1. monoclinic As1 Ba1 N1 (space group C2/m): r2SCAN+rVV10 electrons per atom (filled shells, Ba 5p) 6.0, band centre from the Fermi level (filled shells, Ba 5p) -13.37 eV, electrons per atom (filled shells, As 4s) 1.8, band centre from the Fermi level (filled shells, As 4s) -9.67 eV, electrons per atom (filled shells, As 4p) 4.3, band centre from the Fermi level (filled shells, As 4p) -1.58 eV
2. orthorhombic Cs2 K1 Sb2 Sc1 (space group Ibam): r2SCAN+rVV10 electrons per atom (filled shells, Cs 5p) 6.0, band centre from the valence band top (filled shells, Cs 5p) -9.64 eV, electrons per atom (filled shells, K 3p) 6.0, band centre from the valence band top (filled shells, K 3p) -14.65 eV, electrons per atom (filled shells, Sc 3d) 1.6, band centre from the valence band top (filled shells, Sc 3d) -1.00 eV
3. monoclinic Fr2 Mn1 S4 V1 (space group C2/c): r2SCAN+rVV10 electrons per atom (filled shells, Mn 3d) 5.4, band centre from the valence band top (filled shells, Mn 3d) -2.86 eV, electrons per atom (filled shells, V 3d) 3.8, band centre from the valence band top (filled shells, V 3d) -2.85 eV, electrons per atom (filled shells, S 3p) 4.9, band centre from the valence band top (filled shells, S 3p) -3.05 eV
4. cubic Bi4 Mn6 O19 (space group I23): r2SCAN+U electrons per atom (filled shells, O 2p) 4.9, band centre from the Fermi level (filled shells, O 2p) -2.91 eV
5. Sr2Au3Ga4Al (space group P-4m2): DFT (r2SCAN) electrons per atom (filled shells, Au 5d) 9.6, band centre from the Fermi level (filled shells, Au 5d) -5.14 eV, electrons per atom (filled shells, Ga 4s) 1.3, band centre from the Fermi level (filled shells, Ga 4s) -6.37 eV, electrons per atom (filled shells, Ga 4p) 2.5, band centre from the Fermi level (filled shells, Ga 4p) -2.93 eV
6. cubic C1 Eu1 Rh3 (space group Pm$\bar{3}$m): DFT (r2SCAN) electrons per atom (filled shells, Eu 5d) 1.9, band centre from the Fermi level (filled shells, Eu 5d) -2.90 eV, electrons per atom (filled shells, Eu 4f) 6.5, band centre from the Fermi level (filled shells, Eu 4f) -0.70 eV, electrons per atom (filled shells, Rh 4d) 8.1, band centre from the Fermi level (filled shells, Rh 4d) -2.49 eV
7. monoclinic C3 Mo2 Sc1 Ti1 (space group Cm): DFT (r2SCAN) electrons per atom (filled shells, Sc 3d) 1.9, band centre from the Fermi level (filled shells, Sc 3d) -2.98 eV, electrons per atom (filled shells, Ti 3d) 2.8, band centre from the Fermi level (filled shells, Ti 3d) -2.72 eV, electrons per atom (filled shells, Mo 4d) 5.0, band centre from the Fermi level (filled shells, Mo 4d) -3.51 eV
8. trigonal Pd4 Sc2 Sn3 (space group P$\bar{3}$m1): DFT (r2SCAN) electrons per atom (filled shells, Sn 5p) 2.9, band centre from the Fermi level (filled shells, Sn 5p) -3.58 eV
9. orthorhombic Ge2 K2 O6 Zn1 (space group C222$_{1}$): DFT (r2SCAN) electrons per atom (filled shells, Ge 4p) 1.0, band centre from the valence band top (filled shells, Ge 4p) -3.84 eV, electrons per atom (filled shells, O 2p) 5.1, band centre from the valence band top (filled shells, O 2p) -2.10 eV
10. monoclinic Ba3 Ce2 P6 Pa1 (space group C2/m): r2SCAN+rVV10 electrons per atom (filled shells, Pa 5f) 1.5, band centre from the Fermi level (filled shells, Pa 5f) -1.15 eV, electrons per atom (filled shells, P 3p) 4.1, band centre from the Fermi level (filled shells, P 3p) -1.70 eV
11. rhombohedral Al10 Sr7 (space group R$\bar{3}$m): DFT (r2SCAN) electrons per atom (filled shells, Al 3p) 2.6, band centre from the Fermi level (filled shells, Al 3p) -2.28 eV
12. tetragonal La2 Pd1 Rh4 Sb3 (space group P$\bar{4}$m2): DFT (r2SCAN) electrons per atom (filled shells, La 5d) 2.1, band centre from the Fermi level (filled shells, La 5d) -2.53 eV, electrons per atom (filled shells, La 4f) 0.2, band centre from the Fermi level (filled shells, La 4f) -1.73 eV, electrons per atom (filled shells, Rh 4d) 8.5, band centre from the Fermi level (filled shells, Rh 4d) -2.52 eV
13. Na3Cd2PaS6 (space group C2/m): DFT (r2SCAN) electrons per atom (filled shells, Cd 4d) 10, band centre from the valence band top (filled shells, Cd 4d) -7.50 eV, electrons per atom (filled shells, Pa 6d) 2.7, electrons per atom (filled shells, Pa 5f) 1.7, band centre from the valence band top (filled shells, Pa 5f) -1.14 eV, electrons per atom (filled shells, S 3p) 4.9
14. cubic Cu3 Er3 Sb4 (space group I$\bar{4}$3d): DFT (r2SCAN) electrons per atom (filled shells, Sb 5p) 3.8, band centre from the valence band top (filled shells, Sb 5p) -2.98 eV
15. rhombohedral As3 P1 Sc8 Te4 (space group R$\bar{3}$m): DFT (r2SCAN) electrons per atom (filled shells, Sc 3d) 1.9, band centre from the Fermi level (filled shells, Sc 3d) -2.91 eV, electrons per atom (filled shells, As 4s) 1.6, band centre from the Fermi level (filled shells, As 4s) -11.54 eV, electrons per atom (filled shells, As 4p) 4.1, band centre from the Fermi level (filled shells, As 4p) -3.44 eV
16. monoclinic Ag1 Ba2 Pt1 (space group P2$_{1}$/m): DFT (r2SCAN) electrons per atom (filled shells, Ba 5p) 6.0, band centre from the Fermi level (filled shells, Ba 5p) -14.19 eV, electrons per atom (filled shells, Pt 5d) 9.5, band centre from the Fermi level (filled shells, Pt 5d) -2.66 eV, electrons per atom (filled shells, Ag 4d) 9.9, band centre from the Fermi level (filled shells, Ag 4d) -5.14 eV
17. monoclinic In2 Pd3 Zn2 (space group C2/m): DFT (r2SCAN) electrons per atom (filled shells, In 5p) 2.4, band centre from the Fermi level (filled shells, In 5p) -3.72 eV
18. monoclinic Br5 Mn1 Sn1 Tl1 (space group C2/c): r2SCAN+U+rVV10 electrons per atom (filled shells, Tl 6s) 2.0, band centre from the valence band top (filled shells, Tl 6s) -4.16 eV, electrons per atom (filled shells, Tl 6p) 0.8, electrons per atom (filled shells, Mn 3d) 5.2, band centre from the valence band top (filled shells, Mn 3d) -3.83 eV, electrons per atom (filled shells, Sn 5s) 2.0
19. K2DySbTe4 (space group P2/m): r2SCAN+rVV10 electrons per atom (filled shells, Te 5s) 1.8, band centre from the valence band top (filled shells, Te 5s) -10.25 eV, electrons per atom (filled shells, Te 5p) 4.7, band centre from the valence band top (filled shells, Te 5p) -1.67 eV
20. cubic Au1 Hf6 Sn1 (space group Pm$\bar{3}$): DFT (r2SCAN) electrons per atom (filled shells, Hf 5d) 3.1, band centre from the Fermi level (filled shells, Hf 5d) -1.57 eV, electrons per atom (filled shells, Au 5d) 9.4, band centre from the Fermi level (filled shells, Au 5d) -5.20 eV, electrons per atom (filled shells, Sn 5s) 1.2, band centre from the Fermi level (filled shells, Sn 5s) -8.44 eV
21. C17H15N3S2 (space group P-1): r2SCAN+rVV10 electrons per atom (filled shells, C 2p) 2.8, band centre from the valence band top (filled shells, C 2p) -4.98 eV, electrons per atom (filled shells, H 1s) 0.7, band centre from the valence band top (filled shells, H 1s) -5.94 eV, electrons per atom (filled shells, N 2p) 3.5, band centre from the valence band top (filled shells, N 2p) -5.43 eV
22. rhombohedral Cu1 Fe8 Nb3 (space group R3m): DFT (r2SCAN) electrons per atom (filled shells, Nb 4d) 4.4, band centre from the Fermi level (filled shells, Nb 4d) -2.56 eV, electrons per atom (filled shells, Fe 3d) 6.8, band centre from the Fermi level (filled shells, Fe 3d) -2.58 eV, electrons per atom (filled shells, Cu 3d) 9.7, band centre from the Fermi level (filled shells, Cu 3d) -2.93 eV
23. CaAg2In3 (space group Immm): DFT (r2SCAN) electrons per atom (filled shells, Ag 4d) 9.8, band centre from the Fermi level (filled shells, Ag 4d) -5.21 eV, electrons per atom (filled shells, In 5s) 1.3, band centre from the Fermi level (filled shells, In 5s) -5.36 eV, electrons per atom (filled shells, In 5p) 2.3, band centre from the Fermi level (filled shells, In 5p) -2.76 eV
24. trigonal Cu2 Pt3 (space group P$\bar{3}$m1): DFT (r2SCAN) electrons per atom (filled shells, Pt 5d) 9.0, band centre from the Fermi level (filled shells, Pt 5d) -3.33 eV, electrons per atom (filled shells, Cu 3d) 9.8, band centre from the Fermi level (filled shells, Cu 3d) -2.25 eV